First-principles data

crystal; case; method; remark; energy of the segregated solute minus that of the solute on a substitutional site in bulk Mo [eV]
Sb at the bcc Mo Σ11 (332)[1-10] symmetric tilt boundary; one solute per 0.93 nm² of GB, occupying the most loosely packed Mo site; DFT (r2SCAN); this method missed its lab check; -0.81
bismuth at the coincidence-lattice interface between the (110) face of Mo and the (001) face of TiN; solute on the most compressed Mo site, one per 0.84 nm², 12:10 cell match, 26.2° rotation, TiN strain -1.9% and -4.1%; DFT (r2SCAN); "not checked against measurements; an idealized interface, with no sites tried inside the TiN"; -0.34